We ran HSE06 on TaNi2Si3 (P-4m2) and found that its E_f is -0.3 eV per atom.

When Mn2InAl (P4/mmm) (on the lattice of Mn2InGa) is calculated with WC, the computed bandgap energy is 0.0 eV.

When Ge₂PbTe₃ (Cm) is calculated with r2SCAN, the lowest zone-center optical phonon frequency (negative if imaginary) is 46.64 1/cm.

When SeV (P6₃/mmc) is calculated with r2SCAN (remark: not the ground state), the lowest zone-center optical phonon frequency (negative if imaginary) is 149.3 1/cm.

When Ga₃Ru₂ (I4/mmm) is calculated with HSE06 (remark: without LO-TO splitting), the highest optical phonon frequency at Γ is 252 1/cm.

When HgW₃ (Pm3̄n) is calculated with PBEsol, the lowest zone-center optical phonon frequency (negative if imaginary) is 64.28 1/cm.

Experimentally, Sn3N4 (Fd-3m) has a band gap of 1.55 eV (γ, spinel). When spinel Sn3N4 (Fd-3m) is calculated with HSE06, the computed bandgap energy is 1.6 eV.

When Pb₄S₄TeZn (Imm2) is calculated with PBEsol (remark: without LO-TO splitting), the highest optical phonon frequency at Γ is 248 1/cm.